hydroxylated monoclinic HfO2 (-111) facet with 2.3 terminal OH and 2.3 μ-OH groups per nm², surface Hf atom (bonded to 6 O, and to Cl of the adsorbate; 1.6 Å below the adsorbate-free surface's top heavy atom; one of 2 alike) beside the adsorbed product of the step O-H* + Si(nPr)Cl3 → O-Si(nPr)Cl2* + HCl, surface concentration Γ = 0.76 nm⁻² / PBEsol ΔSCF on r2SCAN+rVV10 geometries (remark: its lab check passed, but had no case like this; its calibration, in a metal, may not carry over; the product may have lower forms; less sure for a transition metal in a compound) / Hf 4f7/2 binding energy (referenced to the vacuum level of the adsorbate-free surface, calibrated to one measured line) 21.17 eV